Simulation summary

Task: estimate the r2SCAN result for tetragonal Ta5Nb4Fe (001) (No. 123) (top layer Nb, then Ta, Nb and Ta).
Answer: WF 3.73 eV

Q: What does r2SCAN give for the (001) surface of MnCo5Al6 (Cmmm) (ending in 3 Al over 3 Co)?
A: The WF is 3.49 eV.